Calculated properties

We ran DFT-PBEsol on substitutional Ti on the Sc site (TiSc) in Sc<sub>4</sub>C<sub>3</sub> in I-43d (on 1 of 32 sublattice sites) and found that its energy of substitution is 0.3 eV.
When ScNi<sub>2</sub>P<sub>2</sub> in I4/mmm is calculated with HISS, the N(E) within ~0.4 eV of E<sub>F</sub> is 0.209 states/eV per atom.
When a neutral Ir vacancy (site 4 of 5) in RuIr in Cm (30-atom cell, Ir-rich) is calculated with PET-MAD-S 1.6 (machine-learned potential), the ΔE<sub>f</sub> is 2.3 eV.
We ran DFT-PBEsol on ScAg<sub>5</sub> in Amm2 and found that its N(E) within ~0.4 eV of E<sub>F</sub> is 0.513 states/eV per atom.
We ran DFT-PBEsol on CaFeNiSi<sub>2</sub> in I-4m2 and found that its N(E) within ~0.4 eV of E<sub>F</sub> is 0.585 states/eV per atom.
We ran optB88-vdW on a thin film exposing the (001) face of NiSi (thickness ~11 Å, Hf replacing the outermost Ni atoms) and found that its N(E) within ~0.2 eV of E<sub>F</sub> is 0.362 states/eV per atom.
We ran optPBE-vdW on the Hf<sub>3</sub>NbN<sub>4</sub> (11-20) surface in R-3m (6.3 Å thick) (remark: doubtful: it includes the strain energy of another functional's geometry) and found that its surface energy per unit area is 2.7 J m-2.
We ran DFT-HSE06 on the neutral Cu vacancy (VCu) (16-fold site) in LaCu<sub>5</sub> in F-43m (24 atoms/cell) and found that its N(E) within ~0.4 eV of E<sub>F</sub> is 0.369 states/eV per atom.
We ran DFT-r2SCAN on Mn<sub>3</sub>Rh in Pm-3m and found that its calculated E<sub>gap</sub> is 0.0 eV.
When the Ni<sub>2</sub>GaP (0 1 0) surface in P2<sub>1</sub>/c (8.4 Å thick) is calculated with DFT-r2SCAN, the N(E) within ~0.2 eV of E<sub>F</sub> is 0.551 states/eV per atom.
When the ScAgSe<sub>2</sub> (0 0 1) surface in P2<sub>1</sub>2<sub>1</sub>2<sub>1</sub> (6.5 Å thick) is calculated with DFT-PBEsol, the ionization energy is 6.0 eV.
When the (10-10) surface of Tl2ZrF6 in P-3m1 (15.8 Å film) is calculated with AM05, the CBM depth below vacuum is 1.9 eV.
When a neutral O interstitial in K2Pb2O3 in I213 (28-atom cell, from the pure elements) is calculated with SevenNet-0+D3(BJ) (machine-learned potential), the ΔE<sub>f</sub> is -0.5 eV.
We ran DFT-PBEsol on substitutional Pb on the Al site (PbAl) in Zr<sub>5</sub>AlSn<sub>3</sub> in P6<sub>3</sub>/mcm (on 1 of 4 sublattice sites) and found that its N(E) within ~0.4 eV of E<sub>F</sub> is 0.643 states/eV per atom.
When LaAu<sub>3</sub>As<sub>2</sub> in P-1 is calculated with HSEsol, the calculated E<sub>gap</sub> is 0.0 eV.
When TaMnFeSn in F-43m is calculated with HISS (remark: doubtful: the k-points may have missed a band edge, or a crossing of bands), the calculated E<sub>gap</sub> is 2.1 eV.
When Sc<sub>3</sub>CoAu<sub>2</sub> in P4/mmm is calculated with PET-OMat-S (machine-learned potential), the single-crystal elastic constant C44 is 49.77 GPa and the Poisson's ratio from the Hill-averaged bulk and shear moduli is 0.332.
We ran HISS on ZrIrAs in P31m and found that its N(E) within ~0.4 eV of E<sub>F</sub> is 0.421 states/eV per atom.
When Hg<sub>4</sub>PoTe<sub>3</sub> in Pm-3m is calculated with DFT-HSE06, the N(E) within ~0.4 eV of E<sub>F</sub> is 0.441 states/eV per atom and the HgPo–HgTe mixing energy (Fm-3m endmembers as reference) is 3.729 meV atom⁻¹.
We ran DFT-HSE06 on the hcp Ca (0001) surface (16.0 Å thick) and found that its work function φ is 3.1 eV. When Ca (Fm-3m) is measured, the work function is 2.9 eV (approximate).
When the MgScZr (1 0 0) surface in P4/nmm (8.0 Å thick) is calculated with DFT-r2SCAN, the surface energy per unit area is 1.4 J m-2.
When the Ni<sub>3</sub>Cu (1 0 0) surface in Imm2 (6.1 Å thick) is calculated with DFT-r2SCAN, the work function φ is 4.4 eV.
We ran SCAN+rVV10 on GaAl4As4Sb in I-4m2 and found that its hole conductivity effective mass (directional harmonic mean) is 0.219 m0.
When the neutral Ru vacancy (VRu) in MgRuIrSn in F-43m (32-atom host supercell, chemical potentials taken from the elemental phases) is calculated with DFT-PBEsol, the ΔE<sub>f</sub> is 0.0 eV.
We ran DFT-HSE06 on TiNbMo in P3m1 and found that its N(E) within ~0.4 eV of E<sub>F</sub> is 0.845 states/eV per atom.
When Cs<sub>2</sub>Mg<sub>2</sub>KTlTe<sub>4</sub> in Cm is calculated with DFT-r2SCAN (remark: doubtful), the hole conductivity effective mass (directional harmonic mean) is 0.757 m0.
We ran DFT-r2SCAN on Co substituting for Ni in ScNi4Cd in F-43m (1 in 16) and found that its lattice parameter a is 6.831 Å, its average distance from the impurity site to the 6 nearest atoms is 2.398 Å and its relative change in volume per atom is 0.569 %.
When MgZn<sub>2</sub>Cd<sub>3</sub>S<sub>2</sub>Se<sub>4</sub> in Cm is calculated with DFT-PBEsol, the electron effective mass is 0.11 m0.
We ran DFT-PBEsol on Mg<sub>4</sub>Ag<sub>6</sub>InHg in P2/m and found that its N(E) within ~0.4 eV of E<sub>F</sub> is 0.241 states/eV per atom.
We ran r²SCAN+D3(BJ) on Bi<sub>2</sub>Sb<sub>2</sub>STe<sub>5</sub> in Cm and found that its cell volume per atom is 33 Å^3/atom.
When MgCu<sub>3</sub>S<sub>2</sub>Te<sub>2</sub> in C2 is calculated with DFT-PBEsol, the N(E) within ~0.4 eV of E<sub>F</sub> is 0.506 states/eV per atom.
When the Co<sub>6</sub>Ga<sub>5</sub>Ge (0 1 0) surface in Cmmm (6.0 Å thick) is calculated with DFT-HSE06 (remark: doubtful), the work function φ is 4.2 eV.